bare (100) face of TiN, reaction Ru(chd)(CO)3 → Ru(chd)(CO)2* + CO* (Ru(chd)(CO)3 = tricarbonyl(1,3-cyclohexadiene)ruthenium) at a full inhibitor layer of 3-hexyne (bound by hexyne → C6H9* + ½ H2; 2.8 per nm²), less one molecule per cell,, 1.78 nm² surface unit cell, gas-phase pressure of 10 Pa by transition-state theory on optB88-vdW//r²SCAN+rVV10 (remark: not checked against measurements; from a constrained structure, not a true saddle; the product can fall back, so it assumes a further step that takes 1 s; with estimated vibrations) → lg(r_net / s⁻¹) per site, competing pathways excluded, T = 150 °C -12.2, lg(r_net / s⁻¹) per site, competing pathways excluded, T = 250 °C -12.8, lg(r_net / s⁻¹) per site, competing pathways excluded, T = 350 °C -13.2
W(110), with half a layer of O in threefold hollows (2×1), reaction HfCl4 → HfCl3* + Cl* at a full inhibitor layer of (dimethylamino)trimethylsilane (bound by SiMe3(NMe2) → SiC3H9* + C2H6N*; 1.2 per nm²), 1.70 nm² cell, gas at 10 Pa by transition-state theory on r²SCAN+rVV10 (remark: not checked against measurements; a higher saddle may lie on the way; no saddle was found; the product can fall back, so it assumes a further step that takes 1 s; the products lie above the transition state; with estimated vibrations) → lg(r_net / s⁻¹) per site, competing pathways excluded, T = 150 °C -2.1, lg(r_net / s⁻¹) per site, competing pathways excluded, T = 250 °C -1.7, lg(r_net / s⁻¹) per site, competing pathways excluded, T = 350 °C -1.6
dried amorphous SiO2, with strained, exposed Si and 1.4 free OH per nm², reaction Hf(MeCp)2Me(OMe) → Hf(MeCp)2(OMe)* + Me* (opening one of the surface's Si-O bonds; Hf(MeCp)2Me(OMe) = methoxo(methyl)bis(methylcyclopentadienyl)hafnium), 1.45 nm² cell, gas at 10 Pa by transition-state theory on rev-vdW-DF2//r²SCAN+rVV10 (remark: this method missed its lab check on sticking probabilities; a higher saddle may lie on the way; one patch of a glass that a learned potential made; the slab has a lower form) → lg(r_net / s⁻¹) per site, competing pathways excluded, T = 150 °C 3.5, lg(r_net / s⁻¹) per site, competing pathways excluded, T = 250 °C 3.4, lg(r_net / s⁻¹) per site, competing pathways excluded, T = 350 °C 2.2, lg(r_net / s⁻¹) per site, competing pathways excluded, T = 450 °C 1.2
chlorinated monoclinic HfO2(-111) slab with a terminal Cl density of 2.3 nm⁻² and a bridging Cl density of 6.9 nm⁻², reaction Cl* + Hf(OtBu)4 → OtBu* + HfCl(OtBu)3 (Hf(OtBu)4 = tetrakis(tert-butoxo)hafnium), 1.31 nm² surface unit cell, gas-phase pressure of 10 Pa by transition-state theory on optB88-vdW//r²SCAN+rVV10 (remark: r2SCAN+rVV10 missed its lab check on sticking probabilities; a higher saddle may lie on the way; crowded by its periodic images; includes the strain of a crowded layer) → lg(r_net / s⁻¹) per site, competing pathways excluded, T = 150 °C -16.8, lg(r_net / s⁻¹) per site, competing pathways excluded, T = 250 °C -14.8, lg(r_net / s⁻¹) per site, competing pathways excluded, T = 350 °C -13.5, lg(r_net / s⁻¹) per site, competing pathways excluded, T = 450 °C -12.5
Ge(100) (2×1) reconstructed surface with every dimer atom capped by one H, reaction Ge-H* + MoOCl4 → Ge-Cl* + MoHOCl3, 1.28 nm² surface unit cell, gas-phase pressure of 10 Pa by transition-state theory on HSE06-D3(BJ)//r²SCAN+rVV10 (remark: r2SCAN+rVV10 missed its lab check on sticking probabilities; an electron probably moves on adsorption; its electronic state is in doubt) → lg(r_net / s⁻¹) per site, competing pathways excluded, T = 150 °C 1.4, lg(r_net / s⁻¹) per site, competing pathways excluded, T = 250 °C 1.8, lg(r_net / s⁻¹) per site, competing pathways excluded, T = 350 °C 1.5, lg(r_net / s⁻¹) per site, competing pathways excluded, T = 450 °C 1.3
bare Cu(111) surface, reaction [C2H4S2]H* + Ru(EtCp)2 → [C2H4S2]Ru(EtCp)* + EtCpH (Ru(EtCp)2 = bis(ethylcyclopentadienyl)ruthenium) at a full inhibitor layer of 1,2-ethanedithiol (bound by ethanedithiol → C2H5S2* + ½ H2; 6.1 per nm²), 1.48 nm² surface unit cell, gas-phase pressure of 10 Pa by transition-state theory on rev-vdW-DF2//r²SCAN+rVV10 (remark: not checked against measurements; with estimated vibrations) → lg(r_net / s⁻¹) per site, competing pathways excluded, T = 150 °C -11.2, lg(r_net / s⁻¹) per site, competing pathways excluded, T = 250 °C -9.2, lg(r_net / s⁻¹) per site, competing pathways excluded, T = 350 °C -7.7
bare Ru(0001) surface, reaction [C8H17O3P]H* + HfCp(NMe2)3 → [C8H17O3P]Hf(C5H5)(NMe2)2* + HNMe2 (HfCp(NMe2)3 = (cyclopentadienyl)tris(dimethylamido)hafnium) at a full inhibitor layer of octylphosphonic acid (bound by OctPO3H2 → PC8H18O3* + ½ H2; 5.7 per nm²), less one molecule per cell,, 1.57 nm² surface unit cell, gas-phase pressure of 10 Pa by transition-state theory on rev-vdW-DF2//r²SCAN+rVV10 (remark: not checked against measurements; from a constrained structure, not a true saddle; the final products' energy is unknown; the reference layer relaxed to a lower form; with estimated vibrations) → lg(r_net / s⁻¹) per site, competing pathways excluded, T = 150 °C -85.8, lg(r_net / s⁻¹) per site, competing pathways excluded, T = 250 °C -70.7, lg(r_net / s⁻¹) per site, competing pathways excluded, T = 350 °C -60.5
a-Al2O3 with an OH site density of 7.2 sites/nm², reaction O-H* + MoO2(acac)2 → O-MoO2(acac)* + Hacac (MoO2(acac)2 = bis(acetylacetonato)dioxomolybdenum) at a full inhibitor layer of (dimethylamino)trimethylsilane (bound by SiMe3(NMe2) + H* → SiC3H9* + C2H7N; 2.7 per nm²), less one molecule per cell,, 1.11 nm² surface unit cell, gas-phase pressure of 10 Pa by transition-state theory on ωB97M-V//r²SCAN+rVV10 (remark: not checked against measurements; crowded by its periodic images; one patch of a glass that a learned potential made; the slab has a lower form; with estimated vibrations) → lg(r_net / s⁻¹) per site, competing pathways excluded, T = 150 °C 1.1, lg(r_net / s⁻¹) per site, competing pathways excluded, T = 250 °C 1.9, lg(r_net / s⁻¹) per site, competing pathways excluded, T = 350 °C 1.0
NH2/NH-terminated amorphous Si3N4 (4.3 NH2/nm², 4.3 NH/nm²), reaction [C6H5O]* + Hf(NMe2)4 → NMe2* + [C6H5O]Hf(NMe2)3 (Hf(NMe2)4 = tetrakis(dimethylamido)hafnium) at a full inhibitor layer of phenol (bound by phenol → C6H5O* + H*; 1.7 per nm²), less one molecule per cell,, 1.16 nm² surface unit cell, gas-phase pressure of 10 Pa by transition-state theory on r²SCAN+rVV10 (remark: not checked against measurements; from a constrained structure, not a true saddle; its edge-sharing tetrahedra may be unusually reactive; one patch of a glass that a learned potential made; the slab has a lower form; with estimated vibrations) → lg(r_net / s⁻¹) per site, competing pathways excluded, T = 150 °C -8.2, lg(r_net / s⁻¹) per site, competing pathways excluded, T = 250 °C -7.8, lg(r_net / s⁻¹) per site, competing pathways excluded, T = 350 °C -7.5
bare β-Mo2N(001), reaction MoO2Cl2 → MoO2Cl* + Cl*, 1.44 nm² surface unit cell, gas-phase pressure of 10 Pa by transition-state theory on optB88-vdW//r²SCAN+rVV10 (remark: r2SCAN+rVV10 missed its lab check on sticking probabilities; its electronic state is in doubt; r2SCAN+rVV10's magnetism here may be an artefact; the product can fall back, so it assumes a further step that takes 1 s; the slab has a lower form) → lg(r_net / s⁻¹) per site, competing pathways excluded, T = 150 °C -3.2, lg(r_net / s⁻¹) per site, competing pathways excluded, T = 250 °C -2.5, lg(r_net / s⁻¹) per site, competing pathways excluded, T = 350 °C -2.0, lg(r_net / s⁻¹) per site, competing pathways excluded, T = 450 °C -1.6
hydroxylated rutile-type SnO2(110) with 4.7 μ1-OH and 4.7 μ2-OH per nm², reaction Ru(tmm)(CO)3 → Ru(tmm)(CO)2* + CO (Ru(tmm)(CO)3 = tricarbonyl(trimethylenemethane)ruthenium) at a full inhibitor layer of (dimethylamino)trimethylsilane (bound by SiMe3(NMe2) + H* → SiC3H9* + C2H7N; 2.3 per nm²), less one molecule per cell,, 1.29 nm² surface unit cell, gas-phase pressure of 10 Pa by transition-state theory on r²SCAN+rVV10 (remark: not checked against measurements; an unconfirmed saddle; sensitive to the slab's thickness; with estimated vibrations) → lg(r_net / s⁻¹) per site, competing pathways excluded, T = 150 °C -13.1, lg(r_net / s⁻¹) per site, competing pathways excluded, T = 250 °C -10.5, lg(r_net / s⁻¹) per site, competing pathways excluded, T = 350 °C -8.8
hydroxylated wurtzite ZnO(0001), with 5.6 bridging OH per nm², reaction O-H* + HfCl4 → O-HfCl3* + HCl at a full inhibitor layer of aniline (bound by aniline + OH* → C6H6N* + H2O; 4.9 per nm²), less one molecule per cell,, 1.44 nm² cell, gas at 10 Pa by transition-state theory on r²SCAN+rVV10 (remark: not checked against measurements; from a constrained structure, not a true saddle; other bonds change too; the polar slab has an unscreened field; the reference layer relaxed to a lower form; the true top may be higher; with estimated vibrations) → lg(r_net / s⁻¹) per site, competing pathways excluded, T = 150 °C -10.2, lg(r_net / s⁻¹) per site, competing pathways excluded, T = 250 °C -8.4, lg(r_net / s⁻¹) per site, competing pathways excluded, T = 350 °C -7.2
Si0.5Ge0.5(100)-(2×1) slab with one H adsorbed on each atom of the surface dimers, reaction Ge-H* + Hf(NEtMe)4 → Ge-Hf(NEtMe)3* + HNEtMe (Hf(NEtMe)4 = tetrakis(ethylmethylamido)hafnium), 1.22 nm² surface unit cell, gas-phase pressure of 10 Pa by transition-state theory on ωB97M-V//r²SCAN+rVV10 (remark: r2SCAN+rVV10 missed its lab check on sticking probabilities; crowded by its periodic images; one random arrangement of the alloy) → lg(r_net / s⁻¹) per site, competing pathways excluded, T = 150 °C 1.8, lg(r_net / s⁻¹) per site, competing pathways excluded, T = 250 °C 1.0, lg(r_net / s⁻¹) per site, competing pathways excluded, T = 350 °C 0.4, lg(r_net / s⁻¹) per site, competing pathways excluded, T = 450 °C 0.0
(2×1)-reconstructed Si(100) with each dimer capped by one NH2 and one H (NH2 groups all on the same side of the row), reaction Si-H* + Ru(tmm)(CO)3 → Si-Ru(CO)3(tmm·H)* (Ru(tmm)(CO)3 = tricarbonyl(trimethylenemethane)ruthenium) at a full inhibitor layer of butanethiol (bound by BuSH + NH2* → C4H9S* + NH3; 3.4 per nm²), 1.18 nm² surface unit cell, gas-phase pressure of 10 Pa by transition-state theory on r²SCAN+rVV10 (remark: not checked against measurements; an unconfirmed saddle; the product can fall back, so it assumes a further step that takes 1 s; with estimated vibrations) → lg(r_net / s⁻¹) per site, competing pathways excluded, T = 150 °C -18.5, lg(r_net / s⁻¹) per site, competing pathways excluded, T = 250 °C -17.6, lg(r_net / s⁻¹) per site, competing pathways excluded, T = 350 °C -17.1
bare Mo(110) surface, reaction C5H13O2Si* → C3H7* + C2H6O2Si* at a full inhibitor layer of trimethoxy(propyl)silane (bound by Si(nPr)(OMe)3 → SiC5H13O2* + CH2O* + ½ H2; 2.0 per nm²), cell footprint 1.54 nm² by transition-state theory on optB88-vdW//r²SCAN+rVV10 (remark: r2SCAN+rVV10 missed its lab check on layers' densities and losses; a higher saddle may lie on the way; other bonds change too; the product can fall back, so it assumes a further step that takes 1 s; the products may lie far above their lowest places; with estimated vibrations) → lg(r_net / s⁻¹) per site, competing pathways excluded, T = 150 °C -4.8